Compound  Space group  System  Theory  Remark  Result
Si-Cl bond cleavage in Si(SiH3)3-Cl (cluster model of halogen-etched Si) by aqueous HF2⁻  -  1 further explicit water, etchant at 1 mol/L, associative path  DLPNO-CCSD(T)/CBS//B3LYP-D4 plus ωB97M-V/SMD solvation  this method missed its lab check; with so few waters the separated reactants lie too high, so the etchant seems too reactive  ΔGRC relative to isolated reactants (T = 25 °C) 21.7 kJ/mol; Gibbs energy of activation Δ‡G for TS1 measured from the isolated reactants (formation of the Si-F bond, 25 °C) 22.7 kJ/mol; ΔG(separated reactants → intermediate adduct) at 25 °C -7.3 kJ/mol; product-complex free energy at 25 °C, referenced to the free reactants -17.2 kJ/mol
O vacancy decorated with NH near the interface of amorphous SiO2 on amorphous InGaZnO4  -  2.2 Å into the amorphous InGaZnO4 from interface 1  HSE06  one site in one model; the passivant doesn't stay bonded at the defect  total spin magnetisation in charge state +5 1 Bohr magnetons; largest local magnetic moment by Hirshfeld analysis, on N, charge state +5 0.56 Bohr magnetons
amorphous InGaO_x (In/Ga = 2/1)  -  O atom (bonded to 1 In and 2 Ga; 2.88 Å from the defect) at an O vacancy holding one H (charge +1; as H on metal; the missing O was bonded to 2 In and 2 Ga; nearest metals Ga at 1.8 Å, In at 2.2 Å, Ga at 2.3 Å, In at 2.4 Å and Ga at 3.4 Å)  r²SCAN  not checked against measurements; a learned potential made the glass; the structure isn't a minimum in HSE06; without the cell's charged background, about 0.2 eV higher per unit of positive charge; with the core hole its sign may differ  initial-state chemical shift of the O 1s binding energy from its mean in the defect-free film -0.24 eV; O 1s binding energy shift without final-state effects, relative to the same atom in the absence of the defect 0.12 eV
amorphous In-Zn oxide (In:Zn = 1:3)  -  Zn atom (bonded to 4 O; 3.49 Å from the defect) at an O vacancy with one H 3.5 Å away (charge -1; as H on metal; the missing O was bonded to 1 In and 3 Zn; the metals nearest to the vacant site are Zn at 1.5 Å, Zn at 2.0 Å, Zn at 2.1 Å, In at 2.1 Å and In at 3.5 Å)  HSE06 on r2SCAN geometries  such values missed their lab check; a learned potential made the glass; it may ionize in a larger cell; metals trap two of the electrons, and in HSE06 such forms are almost never as stable as charge +1  nuclear quadrupole coupling constant C_Q of ⁶⁷Zn 20.9 MHz
amorphous Si2N2O  -  reaction Si-N + H2S → Si-SH + H-N of one molecule with one Si-N bond, at one 1.73 Å bond picked as typical, with the attacked Si bonded to 1 O and 3 N, and the leaving N to 3 Si at angles of 108° and 111° to the bond  r2SCAN+rVV10  not checked against measurements; a learned potential made the glass  energy of the molecular precursor state relative to the gas-phase molecule plus the empty glass 0.03 eV
BHN(C(CH3)(NCH3))(CH3)* → BN(C(CH3)(NCH3))(CH3)* + H* on the Ru(10-11) surface  -  -  harmonic transition-state theory on r2SCAN+rVV10//rev-vdW-DF2  the same calculation in rev-vdW-DF2 missed its lab check on barriers  log₁₀ of the forward rate constant kf (s⁻¹) at 200 °C 12.9; log₁₀ of the forward rate constant kf (s⁻¹) at 300 °C 12.9; log₁₀ of the forward rate constant kf (s⁻¹) at 400 °C 13.0; lg(k_rev/s⁻¹) at 300 °C, site-normalised, unit coverages 7.3
α-cristobalite SiO2(101) with 4.9 single silanols per nm²  -  band of the C-C stretch of CH bonded to two C and Hf (mixed with the bend of CH bonded to two C and Hf; C-C stretch of CH3 bonded to C; the highest in wavenumber of 3 such; 2 modes per cell) at the reacting site after the step O-H* + Hf(MeCp)2Me(OMe) → O-Hf(MeCp)2(OMe)* + CH4, 1.6 nm² cell  r2SCAN+rVV10  such values missed their lab check in r2SCAN+rVV10; the product may have lower forms  intensity-weighted centroid of the harmonic frequencies 1526 1/cm; harmonic frequency with H replaced by D 1485 1/cm
wurtzite GaN co-doped with Be (8.33% of cation sites) and Si (8.33% of cation sites)  -  stress-free, one quasi-random Ga40Be4Si4N48 cell, uniform polarization reversal through the layered hexagonal structure  r2SCAN+rVV10  -  saddle-point volume per cation site 21.33 Å³; transition-state c/a ratio 1.454; computed VBM–CBM gap (at the transition state) 2.05 eV
transition state of the gas-phase oxidative addition Rh(C2H4)2(acac) + HI → RhH(C2H4)2(acac)I  -  singlet path; acac: acetylacetonate  ωB97X-D3(BJ)  -  r_I–H (breaking bond) 1.94 Å; I-H Mayer bond order (breaking bond) 0.41; Rh-I distance (forming bond) 2.81 Å; Mayer bond index for the forming Rh-I bond 0.64; Rh-H distance (forming bond) 1.61 Å; Mayer bond index for the forming Rh-H bond 0.52
rhombohedral LaAlO3  -  nitrogen–silicon defect pair (N_O–Si_Al), charge +4, C1 symmetry, local vibrational mode: the 3rd highest of 5 found about its light atoms, shared by the defect's N and Si  HSE06 at r2SCAN's lattice  its lab check passed, but had no case like this  harmonic vibrational frequency 1027 1/cm
NbSi2  P6222  Cr impurity, rich limits set by the pure elements or spontaneous vacancies, ignoring other compounds  RPBE on r2SCAN geometries  not checked against measurements  activation energy for interstitial diffusion at equilibrium under Nb-rich conditions, referenced to the most stable site 3.23 eV; activation energy for interstitial diffusion at equilibrium under Si-rich conditions, referenced to the most stable site 4.61 eV
amorphous multicomponent oxide with In, Ga and Zn cations in a mole ratio of 1:3:6  -  Ga atom (bonded to 4 O; 3.96 Å from the defect) at an O vacancy with one H 2.4 Å away (charge -1; as H on metal; the missing O was bonded to 2 In, 1 Ga and 1 Zn; the metals nearest to the vacant site are In at 1.7 Å, Ga at 1.9 Å, Zn at 2.3 Å, In at 2.6 Å and Zn at 3.4 Å)  r²SCAN  such values missed their lab check; a learned potential made the glass; it may ionize in a larger cell; metals trap two of the electrons, and in HSE06 such forms are almost never as stable as charge +1  C_Q(⁷¹Ga) -25.6 MHz; quadrupolar asymmetry parameter ηQ 0.82